DFT results

(10$\bar{1}$4) NbYN$_{2}$ surface (R$\bar{3}$m) / DFT (PBE) / E$_{surf}$: 1.1 J/m²
ScRhSi (Pnma), (001) surface / DFT (r2SCAN) / E$_{surf}$: 2.0 J/m²
(0001) Hf$_{3}$NaP$_{4}$ surface (R$\bar{3}$m), another termination / DFT (r2SCAN) / E$_{surf}$: 0.9 J/m²
(111) GaNi$_{2}$Li surface (Fm$\bar{3}$m), spin polarization neglected / DFT (r2SCAN) / E$_{surf}$: 1.5 J/m²
PtSi51 (P1), (100) surface / DFT (r2SCAN) / E$_{surf}$: 1.6 J/m²
Ni2ZrAl (P63/mmc), (10-12) surface, no spin / DFT (r2SCAN) / E$_{surf}$: 2.1 J/m²
(021) CuYCaI$_{6}$ surface (C2) / r2SCAN+rVV10 / E$_{surf}$: 0.1 J/m²
(111) BiBr$_{3}$ surface (C2/m) / r2SCAN+D4 / E$_{surf}$: 0.2 J/m²
(210) InNi$_{2}$Th$_{2}$ surface (P4/mbm), spin polarization neglected / r2SCAN+rVV10 / E$_{surf}$: 1.6 J/m²
(001) CsBO$_{2}$ surface (C2) / r2SCAN+rVV10 / E$_{surf}$: 0.2 J/m²
(211) B2 RuHf surface (Pm$\bar{3}$m) / DFT (PBE) / E$_{surf}$: 2.5 J/m²
(0001) Pa$_{2}$KAs$_{3}$ surface (P$\bar{3}$m1), another termination / DFT (PBE) / E$_{surf}$: 0.6 J/m²
PdPb2 (I4/mcm), (211) surface / r2SCAN+rVV10 / E$_{surf}$: 0.7 J/m²
(010) AgPt$_{2}$Ba$_{2}$ surface (Cmce) / DFT (r2SCAN) / E$_{surf}$: 0.6 J/m²
YAlSi (Cmcm), (110) surface / DFT (r2SCAN) / E$_{surf}$: 1.3 J/m²
(110) CaF2-type NiSi$_{2}$ surface, spin polarization neglected / r2SCAN+rVV10 / E$_{surf}$: 1.4 J/m²